Computed values

Cs4HgP2 (space group R-3m, No. 166) by GGA-PBEsol (remark: without LO-TO splitting) → maximum zone-center phonon frequency (no LO-TO splitting) 321 cm⁻¹
Nd2CuO4-type La2PdO4 by GGA-PBE → D_calc 7.095 g/cm³, mean NN distance 2.115 angstrom, unit-cell edge length a 3.999 angstrom, unit-cell parameter c 13.12 angstrom, Pd-site bond length averaged over the 4 nearest neighbours 2.000 angstrom [observed: density 7.177 g/cm³ (powder, X-ray), a = 4.055, c = 12.62 Å (powder)]
Hf2GeSiO8 (space group Cmm2, No. 35), +1.8% shear strain between [001] and [100] by GLLB-SC → effective mass of electrons 0.60 m₀
FeGeO3 (iron metagermanate) (space group C2/c, No. 15), +3% biaxial strain in the (001) plane by r²SCAN → largest local magnetic moment (spin contribution) 3.400 μ_B
Ni3Sn2Bi2 (space group C2/m), +4.5% biaxial strain in the (001) plane, other dimensions held by WC → calculated band gap 0.0 eV
TiNbO4 (space group P-4m2, No. 115), at 5 GPa by GGA-PBE → net magnetization 0.2 μB/atom
TaCrN2 (space group P-6m2, No. 187), on the lattice of TaVN2 by GGA-PBEsol → net magnetization 0.2 μB/atom
Tl2ClI, sheet by GGA-PBE (remark: without LO-TO splitting) → maximum zone-center phonon frequency (no LO-TO splitting) 138 cm⁻¹
SnGeSi4 (space group P3m1, No. 156), +1.5% uniaxial strain along [1-100], other dimensions held by LDA → lowest q = 0 optical phonon frequency ν_opt (minus sign if imaginary) 62.36 cm⁻¹
α-germanium nitride by HSE06@PBE → calculated smallest valence-to-conduction band gap at the same k-point 3.767 eV
SnGe (space group I-4m2, No. 119), -1% uniaxial strain along [110] by LDA (remark: doubtful: it includes the strain energy of another functional's geometry) → energy difference ΔE with respect to the unstrained lattice -0.466 meV atom⁻¹
Bi2ScAlO6 (space group P4/mmm, No. 123) by mBJ → effective mass of electrons 0.23 m₀